Computed values

In7Sb2 (P-31m) was studied in PET-OMat-S (machine-learned potential), where its average volume per atom equals 27.9 Å³ per atom.
trigonal C1 Si3 Sn4 (No. 156) (+0.75% biaxial strain in the (0001) plane) was studied in r²SCAN, where its lattice constant a equals 4.109 Å, its lattice parameter c equals 13.51 Å, its calculated density equals 4.802 g/cm³, its mean nearest-neighbour distance equals 2.404 Å, its shortest C nearest-neighbour distance equals 2.218 Å and its longest C bond length in the first coordination shell equals 2.447 Å.
monoclinic B2 Ba1 Mg1 S6 Sr1 (No. 8) (+2% biaxial strain in the (100) plane, other dimensions held) was studied in HSE06, where its theoretical band-gap energy equals 2.67 eV.
Within LDA, MgTlBiCl6 (P312) (remark: doubtful: it relaxed to a cell whose proportions differ from the given one's by over 8%; without LO-TO splitting) is found to have a highest optical phonon frequency at Γ of 297 1/cm.
rhombohedral Pb5 S1 Se3 Te1 (No. 160) was studied in AM05 (remark: doubtful), where its conduction-band effective mass equals 0.13 m_e.
trigonal Ba2 H2 Se1 (No. 164) (at 8 GPa) was studied in BLYP (remark: without LO-TO splitting), where its highest optical phonon frequency at Γ equals 870 1/cm.
Within r2SCAN+rVV10, cubic Cr1 Nb2 Ru1 (No. 225) (remark: doubtful) is found to have an average electron speed at the Fermi level of 4.073 10⁵ m/s.
Within rev-vdW-DF2+U, M'-gadolinium tantalate (+2% biaxial strain in the (001) plane) is found to have a largest on-site spin moment of 6.844 μB.
Within TPSSh, orthorhombic Ge1 O4 Ti1 (No. 65) (at 15 GPa) is found to have a theoretical band-gap energy of 2.40 eV.
Cd2Fe3Si (R-3m) was studied in GGA-PBEsol, where its density of states within about 0.2 eV of the Fermi energy equals 0.740 states/eV per atom, its spin polarization near EF equals -50.82 % and its largest on-site spin moment equals 2.011 μB.
trigonal Bi3 I4 Sb1 Te4 (No. 156) was studied in r2SCAN+D3(BJ), where its hole effective mass mh* harmonically averaged over directions equals 0.839 m_e, its highest zone-center phonon frequency of the computed cell equals 162.6 1/cm and its mixing enthalpy with respect to P3m1 BiTeI and P3m1 SbTeI equals -0.629 meV/atom.
BSiPN4 (R3) was studied in GGA-PBEsol, where its bulk elastic modulus equals 213 GPa.
Within CAM-B3LYP, triclinic Cs1 F6 Ga1 Sn1 (No. 1) (-2.4% uniaxial strain along [001]) is found to have an average volume per atom of 18.7 Å³ per atom.
Within HSE06, trigonal N1 Zr2 (No. 162) is found to have a density of states within about 0.2 eV of the Fermi energy of 0.594 states/eV per atom.
Within PET-OMat-S (machine-learned potential), trigonal Ba1 Co2 O6 (No. 162) is found to have a bulk elastic modulus of 87 GPa.
orthorhombic Fe1 Ge2 Mn3 Ni2 (No. 69) was studied in GGA-PBEsol, where its bulk elastic modulus equals 180 GPa.
Within HSE06, orthorhombic Au1 Cu1 Rh1 Sc1 (No. 47) is found to have a density of states within about 0.2 eV of the Fermi energy of 0.115 states/eV per atom.
Within r²SCAN, hexagonal Ga1 Ni1 Ti1 (No. 189) (-1% biaxial strain in the (10-10) plane) is found to have a density of states within about 0.2 eV of the Fermi energy of 0.607 states/eV per atom, an energy relative to the unstrained structure of 2.251 meV/atom and an average in-plane normal stress (+ tensile, − compressive) of -2.865 GPa.
Within vdW-DF2, trigonal Cd1 Cu1 O3 Zn1 (No. 164) is found to have a magnetic moment of 0.17 μB/atom.
trigonal Ca1 Fr2 I6 Zn1 (No. 164) was studied in AM05, where its mean high-frequency relative permittivity equals 3.828, its orientationally averaged refractive index in the long-wavelength limit equals 1.956 and its birefringence (ne − no) equals 0.024.
tetragonal Cl4 Cu2 Zn1 (No. 111) was studied in GGA-PBEsol (remark: without LO-TO splitting), where its highest optical phonon frequency at Γ equals 283 1/cm.
trigonal Al2 Pd1 Pt3 Zr2 (No. 156) (on the lattice of Zr2PdNi3Al2) was studied in r²SCAN, where its density of states within about 0.2 eV of the Fermi energy equals 0.505 states/eV per atom.
Within SevenNet-0 (machine-learned potential), rhombohedral Al1 In1 Sb2 (No. 160) (remark: without LO-TO splitting) is found to have a highest optical phonon frequency at Γ of 269 1/cm.
rhombohedral Mo1 Ta2 W4 (No. 166) was studied in HSE12s (remark: without LO-TO splitting), where its highest optical phonon frequency at Γ equals 251 1/cm.